Simulation summary

GGA-PBEsol gives P substituting for S in a sheet of Al4Te2SeS (1 in 4) a lattice constant a of 3.799 Å, a lattice constant b of 6.588 Å, a height between the outermost atoms of 5.255 Å, a mean distance from the doped site to its 3 nearest neighbours of 2.352 Å and a change in area per atom of -2.236 %.
In experiments on CuI (F-43m), the band gap is 2.95 eV (298 K). B3LYP gives γ-CuI [F-43m] a theoretical widest gap near the Fermi level of 3.217 eV and a theoretical gap between filled and empty levels of 3.217 eV.